formula  symmetry  system  method  remark  result
trigonal ordered Sn0.25Ge0.5Si0.25O2  P3, #143  -  DFT (PBEsol)  -  hole effective mass (harmonic mean over directions) 2.606 m_e
B2 cesium bromide  -  at 1 GPa  PBE+D3(BJ)  doubtful  hole effective mass (harmonic mean over directions) 1.045 m_e
tetragonal Sr2TiSnO6  I4/m, #87  -  mBJ  doubtful  hole effective mass (harmonic mean over directions) 1.950 m_e
tetragonal ZnPb2O3  P4/nmm, #129  -  vdW-DF2  -  hole effective mass (harmonic mean over directions) 0.830 m_e
monoclinic Te2PbO6  P21/c, #14  -  PW91  -  hole effective mass (harmonic mean over directions) 2.014 m_e
GeSi3  Pmm2  at 3 GPa  DFT (PBE)  -  hole effective mass (harmonic mean over directions) 0.196 m_e
monoclinic Na6SiWO8  P2, #3  -0.5% biaxial strain in the (100) plane  DFT (PBEsol)  doubtful  hole effective mass (harmonic mean over directions) 2.922 m_e
orthorhombic ordered W0.25Mo0.75S2  Imm2, #44  +1% biaxial strain in the (010) plane  PBE+D3(BJ)  -  hole effective mass (harmonic mean over directions) 0.656 m_e; strain-induced change in total energy 2.820 meV/atom; average in-plane stress (tensile positive) 2.776 GPa
Ga2AlAs3  P3m1  -  PBE+D3(BJ)  -  hole effective mass (harmonic mean over directions) 0.123 m_e
rhombohedral ordered AgTa0.5Nb0.5O3  R3, #146  at 6 GPa  DFT (PBEsol)  -  hole effective mass (harmonic mean over directions) 1.657 m_e
hexagonal Rb5CuSe3  P-62m, #189  +3% biaxial strain in the (11-20) plane  DFT (PBEsol)  doubtful: the gap is so narrow that the bands may be inverted  hole effective mass (harmonic mean over directions) 2.767 m_e
tetragonal Sr2HfSnO6  I4/m, #87  -  DFT (PBEsol)  doubtful  hole effective mass (harmonic mean over directions) 2.054 m_e
monoclinic ordered Ge0.5Si2.5N4  Pm, #6  -3% biaxial strain in the (001) plane  DFT (PBEsol)  doubtful  hole effective mass (harmonic mean over directions) 1.477 m_e
monoclinic Sn3Zn5Se7Te  Pm, #6  -  DFT-LDA  -  hole effective mass (harmonic mean over directions) 0.628 m_e
trigonal ordered W0.5Mo0.5S1.5Te0.5  P3m1, #156  +1.5% shear strain between [1-100] and [0001]  DFT-LDA  -  hole effective mass (harmonic mean over directions) 0.825 m_e
monoclinic ZnSiN2 (zinc silicon nitride)  P21/c, #14  -1.5% biaxial strain in the (001) plane  DFT (PBE)  doubtful  hole effective mass (harmonic mean over directions) 1.807 m_e